Simulation summary

HSE06 run on substitutional nitrogen impurity (N_O) in amorphous InGaZnO4 prepared by melt quenching at 3 K/ps, parent site O, CN = 3: Ga (1.84 Å), In (2.06 Å), In (2.12 Å) (remark: a learned potential made the glass; not checked against measurements, and a related check on crystals missed; the RPA puts such levels lower in energy; one site in one model) finished: transition level ε(+1/-1) measured down from the CBM = 1.00 eV
HISS run on an interstitial O2 molecule in amorphous In-Zn oxide (In:Zn = 2:1), at a site beside a void where it rests at charge 0 as a triplet O2 molecule, with O bonded to Zn at 2.33 Å, and O bonded to Zn at 2.35 Å (remark: a learned potential made the glass; not checked against measurements, and a related check on crystals missed; one site in one model; includes a lasting rearrangement of the glass) finished: transition level ε(0/-2) measured down from the CBM = 1.17 eV, transition level ε(0/-1) measured down from the CBM = 1.33 eV, transition level ε(-1/-2) measured down from the CBM = 1.01 eV